Within r2SCAN, In₃Pt₄YSr₂ in No. 115 is found to have an average Bader volume of Sr of 19.9 Å³, an average Bader volume of Y of 16.6 Å³, an average Bader volume of Pt of 30.3 Å³ and an average Bader volume of In of 21.5 Å³. AlMn₄Nb₃ in No. 123 was studied in r2SCAN, where its average Bader volume of Nb equals 15.1 Å³, its average Bader volume of Mn equals 14.8 Å³ and its average Bader volume of Al equals 13.4 Å³. Within r²SCAN+rVV10, Ba3PbBi6Se13 in P21/m is found to have an average Bader volume of Ba of 27.0 Å³, an average Bader volume of Pb of 25.5 Å³, an average Bader volume of Bi of 24.5 Å³ and an average Bader volume of Se of 33.7 Å³. Ra2CrN3 in P-1 was studied in r2SCAN, where its average Bader volume of Ra equals 28.1 Å³, its average Bader volume of Cr equals 8.4 Å³ and its average Bader volume of N equals 17.1 Å³.